We ran optB88-vdW//r2SCAN+rVV10 on the reaction Mo(PhEt)2 → Mo(PhEt)* + PhEt* (Mo(PhEt)2 = bis(ethylbenzene)molybdenum) at a full inhibitor layer of ethanol (bound by EtOH → C2H5O* + ½ H2; 5.9 per nm²) on Mo(110) (clean surface) (1.54 nm² cell) (remark: not checked against measurements; from a constrained structure, not a true saddle; the inhibitors move aside, over an unknown barrier; the top may be a constrained point on the way into the layer) and found that its ETS relative to the separated reactants is 3.92 eV, its energy barrier with respect to the adsorbed state is 4.56 eV and its transition-state destabilization by the inhibitor (positive if raised), inhibited minus uninhibited surface at their respective best sites is 6.85 eV. We ran PBEsol ΔSCF on r2SCAN+rVV10 geometries on a surface N atom (bonded to 3 Si, and to Hf of the adsorbate; 1.4 Å below the adsorbate-free surface's top heavy atom) beside intact adsorbed HfI4 on amorphous Si3N4 with 4.3 NH2 and 4.3 NH per nm² (coverage 0.86 per nm²) (remark: its lab check passed, but had no case like this; one small patch, and a learned potential made the glass; the surface is metastable, as it has a lower form; at best metastable, as a reacted form is lower) and found that its binding energy Eb of the nitrogen 1s level with respect to the vacuum level of the surface without adsorbates (calibrated to one measured line) is 402.13 eV and its N 1s binding energy shift relative to the substrate peak is 0.97 eV. We ran r2SCAN+rVV10 on r2SCAN geometries on the recoil ejection of SiF from the surface of H-passivated Si(100)-2×1 (one H on every dimer atom) after H-to-F exchange at an areal density of 5.1 nm⁻² (kick along the outward normal to the group SiF as a whole, which has 3 Si-Si bonds to the surface and whose Si lies 1.52 Å below the highest atom, 1.18 nm² cell at 0 K) (remark: the same calculation in r2SCAN missed its lab check on differences between elements' cohesive energies) and found that its single-point removal energy of neutral SiF with no geometry optimization is 6.50 eV. We ran CCSD(T)//ωB97X-D3(BJ) on the gas-phase reaction e + RuCl₄ → RuCl₃ + Cl⁺ + 2e (remark: not checked against measurements; a ground state's spin is unsure) and found that its thermodynamic threshold energy at 0 K is 15.30 eV. We ran DFT-r2SCAN on mitrofanovite Pt3Te4 in R-3m (remark: without dispersion, so weakly bound layers or chains may lie too far apart) and found that its lattice parameter a (hexagonal setting) is 4.007 angstrom and its lattice parameter c (hexagonal setting) is 37.001 angstrom. We ran RPBE on rescaled r2SCAN geometries on a free-standing (111) slab, 3.1 nm thick, of copper in Fm3̄m (15 atomic layers, with 9 N atoms/nm² adsorbed in an ordered layer on the top face) (remark: not checked against measurements) and found that its adsorption energy per N atom relative to ½ N₂ (negative = bound, no ZPE) is 2.20 eV. When tetragonal HfO₂:In,Ta (P42/nmc, 3.12% In and 3.12% Ta relative to all cations) (stress-free, one quasi-random Hf30InTaO64 cell) is calculated with r2SCAN+rVV10 (remark: the cell is held, and may deform if free), the mean BEC of In is 3.60 e, the mean BEC of Hf is 5.27 e, the mean BEC of Ta is 6.17 e and the mean BEC of O is -2.62 e. We ran ωB97X-D3(BJ) on gaseous SnCp⁻ (triplet, rearranged, anion of: (cyclopentadienyl)tin) and found that its ZPE is 2.226 eV. We ran DFT-PBEsol on the band of the O-H stretch of hydrogen-bonded OH bonded to two Al (the 2nd highest in wavenumber of 3 such; one mode per cell) at the reacting site after the step O-H* + SiMe3Cl → O-SiMe3* + HCl on (0001)-oriented α-Al₂O₃ with a hydroxylated surface (15.3 bridging OH sites/nm²) (1.4 nm² cell) (remark: not checked against measurements; the product may have lower forms; rough, from few k-points) and found that its total in-plane IR intensity per cell (both components added) is 710 km/mol. When the gas-phase ion-pair formation e⁻ + ZnEtI → ZnEt⁺ + I⁻ + e⁻ is calculated with CCSD(T)//ωB97X-D3(BJ) (remark: not checked against measurements), the thermodynamic threshold energy at 0 K is 7.48 eV. We ran r2SCAN-D4//ωB97X-D3(BJ) on the gas-phase dissociative ionization e⁻ + (SiMeCl2)2 → CH3SiCl2SiCl2 + CH3⁺ + 2 e⁻ (parent molecule: 1,1,2,2-tetrachloro-1,2-dimethyldisilane) (remark: not checked against measurements) and found that its thermodynamic threshold energy at 0 K is 13.66 eV. We ran scalar-relativistic r2SCAN on a two-atom system of uncharged S and Xe in free space (lowest electronic state found) and found that its relative energy E_rel of the second-lowest vs. the lowest electronic configuration found at 0.25 Å is 0.34 eV, its relative energy E_rel of the second-lowest vs. the lowest electronic configuration found at 0.3 Å is 0.96 eV, its relative energy E_rel of the second-lowest vs. the lowest electronic configuration found at 0.35 Å is 0.48 eV, its relative energy E_rel of the second-lowest vs. the lowest electronic configuration found at 0.5 Å is 0.47 eV, its relative energy E_rel of the second-lowest vs. the lowest electronic configuration found at 0.9 Å is 0.59 eV and its relative energy E_rel of the second-lowest vs. the lowest electronic configuration found at 2.4 Å is 0.67 eV.